Calculated properties

The (110) surface plane of Al$_3$Co [P4/mmm, no. 123] (7.8 Å thick film) was studied in DFT-PBE, where its work function equals 4.52 eV. The (001) surface plane of Si$_2$Zr [Cmcm, no. 63] (9.2 Å thick film) was studied in DFT-PBE, where its work function equals 4.30 eV. Experimentally, Si2Zr (Cmcm) has a work function of 3.9 eV. Within PW91, the (100) surface plane of As$_2$CoKMn [I$\bar{4}$m2, no. 119] (5.7 Å thick film) is found to have a work function of 3.05 eV. Within DFT-PBEsol, the (010) surface plane of MnP$_2$V [Pmn2$_1$, no. 31] (15.8 Å thick film) (remark: doubtful) is found to have a work function of 4.87 eV.